[DFT-HSE06] Rh2O3(II)-type ferric oxide, [100] axis strained uniaxially by +1%: calculated band gap = 2.22 eV [experiment: unstrained Fe2O3 (hematite, R-3c): band gap 2.2 eV (direct)]
[DFT-HSE06] Na2YBiO4 (P2/m): calculated band gap = 3.22 eV